DFT results

compound	system	functional	remark	result
bare (0001) face of beta-Si$_{3}$N$_{4}$	C atom (in CH3; bonded to 3 H, and to Si of the surface) of reacted SiHMe3 (split into C2H7Si (on N and Si) and CH3 (on Si)), adsorbate coverage of 0.67 per nm²	HSE06 ΔSCF on r²SCAN+rVV10 geometries	its lab check passed, but had no case like this; the surface is metastable, as it has a lower form; other products may be lower	C 1s binding energy (referenced to the vacuum level of the adsorbate-free surface, calibrated to one measured line) 289.25 eV
pristine molybdenum (110) substrate	C atom (in C8H21N2Si; bonded to 3 H and C; one of 6 alike) of reacted SiH2(NHtBu)2 (split into C8H21N2Si (on Mo) and H (on Mo)), adsorbate coverage of 0.65 per nm²	PBEsol ΔSCF on r²SCAN+rVV10 geometries	its lab check passed, but had no case like this; other products may be lower	C 1s core-level binding energy (CLBE, Fermi-level reference, aligned to one measured peak) 284.59 eV
SiO$_{2}$(101) (α-cristobalite, 4.9 NH$_{2}$ nm⁻²)	C atom (in C4H10AlO; bonded to H, O and 2 C) of the adsorbed product of the step N-H* + AlMe2(OiPr) → N-AlMe(OiPr)* + CH4, adsorbate coverage of 0.61 per nm²	r²SCAN ΔSCF on r²SCAN+rVV10 geometries	its lab check passed, but had no case like this; one of several forms of this termination; the surface is metastable, as it has a lower form; the product may have lower forms	C 1s binding energy (referenced to the vacuum level of the adsorbate-free surface, calibrated to one measured line) 290.40 eV
hydroxyl-covered m-HfO$_{2}$($\bar{1}$11) with terminal OH at 2.3/nm², bridging OH at 2.3/nm² and H$_{2}$O at 2.3/nm²	C atom (in C2H6Ga; bonded to 3 H and Ga; one of 2 alike) of the adsorbed product of the step O-H* + GaMe3 → O-GaMe2* + CH4, adsorbate coverage of 0.76 per nm²	HSE06 ΔSCF on r²SCAN+rVV10 geometries	its lab check passed, but had no case like this; the product may have lower forms	C 1s binding energy (referenced to the vacuum level of the adsorbate-free surface, calibrated to one measured line) 288.67 eV
clean a-InGaZnO$_{4}$ slab	C atom (bonded to H and 2 C, and to Zn of the surface; one of 2 alike) of adsorbed InCp (with a ligand detached from its metal), adsorbate coverage of 0.86 per nm²	HSE06 ΔSCF on r²SCAN+rVV10 geometries	its lab check passed, but had no case like this; one small patch, and a learned potential made the glass; partly dissociated, with a bond stretched by over 18%	C 1s binding energy (referenced to the vacuum level of the adsorbate-free surface, calibrated to one measured line) 290.00 eV
bare Al(111)	C atom (in C5O5W; bonded to O and W; one of 5 alike) of the adsorbed product of the step W(CO)6 → W(CO)5* + CO*, coverage 0.91 per nm²	PBEsol ΔSCF on r²SCAN+rVV10 geometries	its lab check passed, but had no case like this; the product may have lower forms	C 1s core-level binding energy (CLBE, Fermi-level reference, aligned to one measured peak) 286.27 eV
bare Cu$_{2}$O (111) substrate	C atom (in C8H21N2Si; bonded to N and 3 C; one of 2 alike) of reacted SiH2(NHtBu)2 (split into C8H21N2Si (on Cu and O) and OH (with O from the slab, with no bond to the surface)), adsorbate coverage of 0.81 per nm²	HSE06 ΔSCF on r²SCAN+rVV10 geometries	its lab check passed, but had no case like this; another termination may be more stable; the surface is metastable, as it has a lower form; includes a rearrangement of the slab; other products may be lower	C 1s binding energy (referenced to the vacuum level of the adsorbate-free surface, calibrated to one measured line) 291.74 eV
pristine ruthenium (0001) substrate	C atom (bonded to O and Co, and to 2 Ru of the surface) of intact adsorbed Co(CO)3(NO), adsorbate coverage of 0.99 per nm²	r²SCAN ΔSCF on r²SCAN+rVV10 geometries	its lab check passed, but had no case like this; partly dissociated, with a bond stretched by over 18%	C 1s core-level binding energy (CLBE, Fermi-level reference, aligned to one measured peak) 285.40 eV
bare W(110)	C atom (in C8H10O2Ru; bonded to O and Ru, and to 3 W of the surface; one of 2 alike) of the adsorbed product of the step Ru(dmbd)(CO)3 → Ru(dmbd)(CO)2* + CO* (dmbd = 2,3-dimethylbutadiene), coverage 0.88 per nm²	PBEsol ΔSCF on r²SCAN+rVV10 geometries	its lab check passed, but had no case like this; the product may have lower forms	C 1s core-level binding energy (CLBE, Fermi-level reference, aligned to one measured peak) 284.65 eV
bare anatase TiO2(101)	C atom (bonded to 3 H and C; one of 3 alike) of intact adsorbed GaEt3, coverage 0.86 per nm²	PBEsol ΔSCF on r²SCAN+rVV10 geometries	its lab check passed, but had no case like this	C 1s binding energy (referenced to the vacuum level of the adsorbate-free surface, calibrated to one measured line) 289.49 eV
hydroxylated m-ZrO$_{2}$($\bar{1}$11) slab with 4.5 bridge-bonded OH per nm² of surface	C atom (bonded to 3 H and C; C-C 1.53 Å; one of 2 alike) of intact adsorbed GaEt3, adsorbate coverage of 0.75 per nm²	HSE06 ΔSCF on r²SCAN+rVV10 geometries	its lab check passed, but had no case like this; a bond of the surface opens	C 1s binding energy (referenced to the vacuum level of the adsorbate-free surface, calibrated to one measured line) 289.04 eV
pristine rhodium (111) substrate	C atom (bonded to O and Co, and to Rh of the surface; one of 4 alike) of intact adsorbed dicobalt hexacarbonyl tert-butylacetylene, adsorbate coverage of 1.01 per nm²	RPBE ΔSCF on r²SCAN+rVV10 geometries	its lab check passed, but had no case like this; partly dissociated, with a bond stretched by over 18%; at best metastable, as a reacted form is lower	C 1s core-level binding energy (CLBE, Fermi-level reference, aligned to one measured peak) 285.36 eV
bare Ta(110)	C atom (in C2H5N; bonded to 3 H and N) of reacted SiMe2(NMe2)2 (split into C4H12NSi (on Ta), C2H5N (on Ta) and H (on Ta)), coverage 0.81 per nm²	RPBE ΔSCF on r²SCAN+rVV10 geometries	its lab check passed, but had no case like this; other products may be lower	C 1s core-level binding energy (CLBE, Fermi-level reference, aligned to one measured peak) 285.56 eV
bare TiN (100) substrate	C atom (bonded to 2 H and 2 F) of intact adsorbed CH2F2, adsorbate coverage of 0.86 per nm²	PBEsol ΔSCF on r²SCAN+rVV10 geometries	its lab check passed, but had no case like this; the hole is probably overscreened in this small cell	C 1s core-level binding energy (CLBE, Fermi-level reference, aligned to one measured peak) 290.50 eV
(2×1)-reconstructed Ge(100) surface with each dimer atom capped by one H	C atom (in C2H5; bonded to 2 H and C, and to Ge of the surface) of the adsorbed product of the step Ge-H* + ZnEt2 → Ge-Et* + ZnHEt, adsorbate coverage of 0.78 per nm²	PBEsol ΔSCF on r²SCAN+rVV10 geometries	the product may have lower forms	C 1s binding energy (referenced to the vacuum level of the adsorbate-free surface, calibrated to one measured line) 288.78 eV
NH$_{2}$-, OH- and NH-terminated amorphous Si$_{2}$N$_{2}$O (1.7, 3.4 and 3.4 per nm², respectively)	C atom (bonded to 3 H and In; one of 3 alike) of intact adsorbed InMe3, adsorbate coverage of 0.85 per nm²	r²SCAN ΔSCF on r²SCAN+rVV10 geometries	its lab check passed, but had no case like this; one small patch, and a learned potential made the glass; the surface is metastable, as it has a lower form	C 1s binding energy (referenced to the vacuum level of the adsorbate-free surface, calibrated to one measured line) 288.16 eV